Computed values

formula  space group  system  theory  remark  result
MgMnRhPt  F-43m, no. 216  -  LDA (VWN)  -  magnetic moment 1.07 μB per atom
K2In2IBr5  P1, no. 1  -  r2SCAN meta-GGA  -  Debye temperature from elastic constants 115.5 K
NiVO4  Imma, no. 74  ε_biax = +2.4% in the (001) plane, all other strains zero  PBEsol+DMFT  -  largest local d moment surviving at long times in the paramagnet 0.946 Bohr magnetons; largest unscreened (instantaneous) d-shell local moment 1.428 Bohr magnetons; quasiparticle mass renormalization 3.990
TlPbBr3  R-3c, no. 167  -  HSE06 hybrid DFT  -  calculated lowest direct bandgap 3.066 eV; ΔE (vs. Pnma phase) 19.71 meV per atom
MgCdSc3Ag  I4/mmm, no. 139  ε_biax = +1% in the (110) plane  PET-MAD-S 1.6 (machine-learned potential)  -  average volume per atom 21.6 Å³/atom
Li3ReO4  Imm2, no. 44  -  DFT (PBEsol)  -  lowest optical-branch frequency at the BZ center (negative for an imaginary mode) -80.57 cm-1
Fe5Ni3  I4/mmm  -  PBEsol+DMFT  -  largest local d moment surviving at long times in the paramagnet 2.375 Bohr magnetons; largest unscreened (instantaneous) d-shell local moment 2.650 Bohr magnetons
SrMgZnSi2  I-4, no. 82  -  MS2  doubtful: it includes the strain energy of another functional's geometry  E_f -0.27 eV per atom
MgCo4Ga3  R-3m, no. 166  -  r2SCAN meta-GGA  -  E_f -0.15 eV per atom
CdAl2O4  P21/m, no. 11  -  EV93  doubtful  directional harmonic mean hole mass ⟨1/mh*⟩⁻¹ 1.001 mₑ
In5AlP2As4  P4mm, no. 99  uniaxial strain ε = +2% along [110]  MS-B86bl  -  calculated band gap 0.00 eV
KYHfTiO6  F-43m, no. 216  at 4 GPa  DFT (PBEsol)  -  average electron effective mass 0.49 mₑ
NbTiIr6  P-6m2, no. 187  -  r2SCAN meta-GGA  -  D(E) averaged from about 0.2 eV below to about 0.2 eV above EF 0.492 states/eV per atom
Sb2Se5  C2/m, no. 12  in the As2Se5 lattice  rev-vdW-DF2  -  D(E) averaged from about 0.2 eV below to about 0.2 eV above EF 0.170 states/eV per atom
RbOsF6  R-3m, no. 166  -  DFT (PBEsol)  -  magnetic moment 0.38 μB per atom
Ca4Ni4Ga  C2/m, no. 12  -  r2SCAN meta-GGA  -  D(E) averaged from about 0.2 eV below to about 0.2 eV above EF 0.514 states/eV per atom
RhCu7  P2/m, no. 10  -  PET-OMat-S (machine-learned potential)  -  bulk modulus B0 154 GPa
Cd3HgZn4Se8  R3m, no. 160  -  HSE06 hybrid DFT  -  average volume per atom 26.1 Å³/atom
ZrNb  Pmm2, no. 25  -  HISS  -  D(E) averaged from about 0.2 eV below to about 0.2 eV above EF 1.105 states/eV per atom
InAlO3  R3c, no. 161  ε_biax = -1% in the (0001) plane  rev-vdW-DF2  -  calculated band gap 2.60 eV
InGa3BP5  R3m, no. 160  ε_biax = -2.25% in the (11-20) plane, all other strains zero  GFN1-xTB (tight binding)  -  total energy per atom referenced to zero strain 13.80 meV per atom; avg. in-plane stress (+ = tension) -4.957 GPa
FeCu2Al4  I4/mmm, no. 139  -  PBEsol+DMFT  -  calculated band gap 0.00 eV
MgY2  I4/mmm  on the lattice of MgLa2  r2SCAN meta-GGA  -  Debye temperature from elastic constants 245.7 K
Ca2CPNIBr  Pm, no. 6  -  r2SCAN meta-GGA  -  ρ_calc 3.027 g/cm³; mean nearest-neighbour distance 2.227 angstrom; a 8.516 angstrom; lattice constant b 4.235 angstrom; lattice parameter c 10.47 angstrom; conventional unit-cell parameter β 91.36 deg
Hg2Cd3Se3Te2  Cm, no. 8  -  MACE-MPA-0 (machine-learned potential)  -  arithmetic mean of the Voigt and Reuss shear moduli 13.18 GPa; Hill-averaged Young's modulus 35.26 GPa; ν_VRH 0.338; speed of sound (longitudinal, polycrystalline) 2.948 km/s; transverse acoustic velocity vT in polycrystalline form 1.458 km/s; Debye temperature from elastic constants 152.0 K
La3Pd4Ag4  Immm, no. 71  -  SevenNet-0 (machine-learned potential)  -  average volume per atom 22.3 Å³/atom
CuInSe2  R-3m  -  r2SCAN meta-GGA  -  D(E) averaged from about 0.4 eV below to about 0.4 eV above EF 0.410 states/eV per atom
GeH2ClI  Pna21, no. 33  at 6 GPa  r2SCAN0  -  calculated lowest direct bandgap 5.163 eV
BaAl4  I4/mmm  +0.75% biaxial strain in the (001) plane  PBEsol+D3  -  D(E) averaged from about 0.2 eV below to about 0.2 eV above EF 0.281 states/eV per atom; total energy per atom referenced to zero strain 0.838 meV per atom; avg. in-plane stress (+ = tension) 0.735 GPa
Ag6AsPS6  R3, no. 146  -  r2SCAN meta-GGA  -  a 10.59 angstrom; lattice parameter c 9.252 angstrom; ρ_calc 5.238 g/cm³; mean nearest-neighbour distance 2.308 angstrom; min. As–1NN distance 2.283 angstrom; longest center-to-vertex distance in the As coordination polyhedron 2.283 angstrom
Mg3ZnSTe3  R3m, no. 160  -  DFT (PBEsol)  -  C13 28.30 GPa; C33 75.08 GPa; C44 12.63 GPa; median energy of optical transitions 4.897 eV; ν_VRH 0.340; speed of sound (longitudinal, polycrystalline) 4.014 km/s
Ca2FeCuO4  C2/m  at 4.5 GPa  rigid-ion Morse (force field)  doubtful: it relaxed to a cell whose proportions differ from the given one's by over 8%  average volume per atom 11.6 Å³/atom